Calculations on HfMnPd6 in #123 with LDA (remark: without LO-TO splitting) yield a highest Γ-point phonon frequency of 223 cm^-1. Calculations on Na4Ba2SrCaBi4 in C2/m with SevenNet-0 (machine-learned potential) (remark: without LO-TO splitting) yield a highest Γ-point phonon frequency of 157 cm^-1. With PBEsol, we obtain for Na6PO5Br in #216 (remark: without LO-TO splitting) a highest Γ-point phonon frequency of 971 cm^-1. Calculations on Hf6VCrMn8 in #139 with PBEsol (remark: doubtful; without LO-TO splitting) yield a highest Γ-point phonon frequency of 300 cm^-1. With PBEsol, we obtain for Nb3Mo5 in #44 (remark: without LO-TO splitting) a highest Γ-point phonon frequency of 265 cm^-1. With PET-OMat-S (machine-learned potential), we obtain for LaPtSn2Si in #107 (remark: without LO-TO splitting) a highest Γ-point phonon frequency of 371 cm^-1. With PET-MAD-S 1.6 (machine-learned potential), we obtain for CsTaF3 in #194 (remark: without LO-TO splitting) a highest Γ-point phonon frequency of 413 cm^-1. Calculations on MgHfTe2 in #194 with PBEsol (remark: without LO-TO splitting) yield a highest Γ-point phonon frequency of 277 cm^-1. With PET-OMat-S (machine-learned potential), we obtain for ScNiBi2 in #129 (remark: without LO-TO splitting) a highest Γ-point phonon frequency of 160 cm^-1. Calculations on Rh7Zn in Fm-3m with PBEsol (remark: without LO-TO splitting) yield a highest Γ-point phonon frequency of 266 cm^-1. With r2SCAN, we obtain for Sc5PdAl4 in P4/mmm (remark: without LO-TO splitting) a highest Γ-point phonon frequency of 293 cm^-1. Calculations on Li2PbSi in F-43m with PBEsol (remark: without LO-TO splitting) yield a highest Γ-point phonon frequency of 269 cm^-1. Calculations on TaZrW2C4 in P2/m with PBEsol (remark: without LO-TO splitting) yield a highest Γ-point phonon frequency of 704 cm^-1. With r2SCAN, we obtain for BaCrSe3 in Pm-3m (remark: not the ground state; without LO-TO splitting) a highest Γ-point phonon frequency of 177 cm^-1. Calculations on CuV2O6 (copper metavanadate) in #38 with PBEsol (remark: without LO-TO splitting) yield a highest Γ-point phonon frequency of 1058 cm^-1. Calculations on BeHg3S2Se2 in R3m with PET-OMAD-S (machine-learned potential) (remark: without LO-TO splitting) yield a highest Γ-point phonon frequency of 536 cm^-1. Calculations on Na2MgSnS4 in #121 with r2SCAN (remark: without LO-TO splitting) yield a highest Γ-point phonon frequency of 384 cm^-1. With r2SCAN+D3(BJ), we obtain for tetragonal CHN in #107 (P = 1 GPa) (remark: without LO-TO splitting) a highest Γ-point phonon frequency of 3196 cm^-1. With PET-OMAD-S (machine-learned potential), we obtain for Cd3HgSSe3 in #6 (remark: without LO-TO splitting) a highest Γ-point phonon frequency of 257 cm^-1. Calculations on Pb2Sb2Te3S2 in Cm with MACE-MPA-0 (machine-learned potential) (remark: without LO-TO splitting) yield a highest Γ-point phonon frequency of 239 cm^-1. With PET-OMAD-S (machine-learned potential), we obtain for TaRuCo2 in #123 (remark: without LO-TO splitting) a highest Γ-point phonon frequency of 249 cm^-1. With EAM (force field), we obtain for PdAg6 in #166 (remark: without LO-TO splitting) a highest Γ-point phonon frequency of 157 cm^-1. Calculations on Nb8Mn in #139 with PBEsol (remark: without LO-TO splitting) yield a highest Γ-point phonon frequency of 229 cm^-1. Calculations on Pb3Sc2O6 in I4/mmm with MACE-MPA-0 (machine-learned potential) (remark: without LO-TO splitting) yield a highest Γ-point phonon frequency of 566 cm^-1.